Simulation summary

Li6TlTe (R-3m) / r2SCAN meta-GGA / magnetic moment: 0.00 μ_B/atom
Ca₃HgC₂ (P4/mmm, tetragonal) / r2SCAN meta-GGA / magnetic moment: 0.00 μ_B/atom
Ba3SiS (Pm-3m) / r2SCAN+rVV10 / magnetic moment: 0.00 μ_B/atom
Ag₂ZnCl₆ (P1, triclinic) / r2SCAN+rVV10 / magnetic moment: 0.00 μ_B/atom
MgTa₂O₃N₂ (Cmcm, orthorhombic) / r2SCAN meta-GGA / magnetic moment: 0.00 μ_B/atom
ordered BaHf₀.₈₇₅Ti₀.₁₂₅O₃ (C2/m, monoclinic) / r2SCAN meta-GGA / magnetic moment: 0.00 μ_B/atom
Rb₂HgSe₂ (Pbam, orthorhombic) / r2SCAN+rVV10 / magnetic moment: 0.00 μ_B/atom
orthorhombic rhodium silicide / DFT (PBEsol) / magnetic moment: 0.00 μ_B/atom
Ca₅Zn₃Ga₃ (Amm2, orthorhombic) / r2SCAN+rVV10 / magnetic moment: 0.00 μ_B/atom
CsTa(PO₄)₂ (R3̄, rhombohedral) / r2SCAN meta-GGA / magnetic moment: 0.00 μ_B/atom
Sr₂HgUO₆ (R3̄m, rhombohedral) / r2SCAN meta-GGA / magnetic moment: 0.00 μ_B/atom
MgIn2F4 (I4/mmm) / r2SCAN+rVV10 / magnetic moment: 0.00 μ_B/atom
Pd₄PtInP (P4/mmm, tetragonal) / r2SCAN meta-GGA / magnetic moment: 0.00 μ_B/atom
Ca₅MgP₄ (Pmn2₁, orthorhombic) / r2SCAN+rVV10 / magnetic moment: 0.00 μ_B/atom
PtSeS (P3m1, trigonal) / r2SCAN+rVV10 / magnetic moment: 0.00 μ_B/atom
Ti₂O₃(C₂O₄) (C2/m, monoclinic) / r2SCAN+D4 / magnetic moment: 0.00 μ_B/atom
Sc₅S₆ (C2/m, monoclinic) / r2SCAN meta-GGA / magnetic moment: 0.00 μ_B/atom
LiBeP (F4̄3m, cubic) / HSE06 hybrid DFT / magnetic moment: 0.00 μ_B/atom
In₂SnP₂ (R3m, rhombohedral) / r2SCAN meta-GGA / magnetic moment: 0.00 μ_B/atom
Ti4CN3 (R-3m) / r2SCAN meta-GGA / magnetic moment: 0.00 μ_B/atom
CaGeSe₂ (P2₁/m, monoclinic) / r2SCAN meta-GGA / magnetic moment: 0.00 μ_B/atom
Cs₆O₂Te (P31m, trigonal) / r2SCAN+rVV10 / magnetic moment: 0.00 μ_B/atom
ordered PdIn₀.₅Al₀.₅ (P4/mmm, tetragonal) / r2SCAN meta-GGA / magnetic moment: 0.00 μ_B/atom
Cs2TlInCl6 (P21/c) / r2SCAN+rVV10 / magnetic moment: 0.00 μ_B/atom
Lu₂Se₂ClF (Cmcm, orthorhombic) / rev-vdW-DF2 / magnetic moment: 0.00 μ_B/atom
Cd₂PbP₂ (P3̄m1, trigonal) / r2SCAN meta-GGA / magnetic moment: 0.00 μ_B/atom
Be₄BC (P4/mmm, tetragonal) / r2SCAN meta-GGA / magnetic moment: 0.00 μ_B/atom
hexagonal lithium zinc antimonide / r2SCAN meta-GGA / magnetic moment: 0.00 μ_B/atom
RbCu2P (R-3m) / r2SCAN meta-GGA / magnetic moment: 0.00 μ_B/atom
Na₂PdCl₄ (sodium tetrachloropalladate) (Cmmm, orthorhombic) / r2SCAN+rVV10 / magnetic moment: 0.00 μ_B/atom
Co2V2O7 (P21/c) / r2SCAN+U / magnetic moment: 0.00 μ_B/atom
Ni₂IrZnN (P4/mmm, tetragonal) / r2SCAN meta-GGA / magnetic moment: 0.00 μ_B/atom